Computed values

Tb-Ho-Fe compound TbHoFe4 [F-43m, no. 216]
functional: r2SCAN+DMFT at 600 K with a fixed double counting, paramagnetic, with an assumed rate for phonons
electrical resistivity at 600 K from dynamical mean-field theory: 112 micro-ohm cm

Ti4MoCo3 [P4/mmm], double counting: fixed, bands: r2scan, kelvin: 600
functional: r2SCAN+DMFT at 600 K with a fixed double counting, paramagnetic, with an assumed rate for phonons
remark: with mostly assumed scattering
electrical resistivity at 600 K from dynamical mean-field theory: 56 micro-ohm cm
Seebeck coefficient S at T = 600 K from dynamical mean-field theory: -7 uV/K

Ta-Mn compound Ta3Mn2 [I4/mmm, no. 139], double counting: fixed, bands: r2scan, kelvin: 600
functional: r2SCAN+DMFT at 600 K with a fixed double counting, paramagnetic, with an assumed rate for phonons
remark: with mostly assumed scattering
electrical resistivity at 600 K from dynamical mean-field theory: 35.3 micro-ohm cm
S(600 K) from paramagnetic DMFT: 9 uV/K

Fe3Ge [Pm-3m]
functional: r2SCAN+DMFT at 600 K with a fixed double counting, paramagnetic, with an assumed rate for phonons
electrical resistivity at 600 K from dynamical mean-field theory: 109 micro-ohm cm
Seebeck coefficient S at T = 600 K from dynamical mean-field theory: -3.8 uV/K

Fe-Co compound FeCo7 [Fm-3m, no. 225]
functional: r2SCAN+DMFT at 600 K with a fixed double counting, paramagnetic, with an assumed rate for phonons
electrical resistivity at 600 K from dynamical mean-field theory: 26 micro-ohm cm

neodymium manganese germanide (NdMn6Ge6) [P6/mmm, no. 191]
functional: r2SCAN+DMFT at 600 K with a fixed double counting, paramagnetic, with an assumed rate for phonons
electrical resistivity at 600 K from dynamical mean-field theory: 192 micro-ohm cm
S(600 K) from paramagnetic DMFT: -4 uV/K

iron zinc carbide (Fe6Zn2C) [P4/mmm, no. 123]
functional: r2SCAN+DMFT at 600 K with a fixed double counting, paramagnetic, with an assumed rate for phonons
electrical resistivity at 600 K from dynamical mean-field theory: 117 micro-ohm cm
Seebeck coefficient S at T = 600 K from dynamical mean-field theory: 0.0 uV/K

Fe-Al compound Fe2Al [P-3m1, no. 164]
functional: r2SCAN+DMFT at 600 K with a fixed double counting, paramagnetic, with an assumed rate for phonons
electrical resistivity at 600 K from dynamical mean-field theory: 109 micro-ohm cm
Seebeck coefficient S at T = 600 K from dynamical mean-field theory: -2.7 uV/K

gadolinium iron silicide (GdFe2Si2) [I4/mmm, no. 139]
functional: r2SCAN+DMFT at 600 K with a fixed double counting, paramagnetic, with an assumed rate for phonons
electrical resistivity at 600 K from dynamical mean-field theory: 101 micro-ohm cm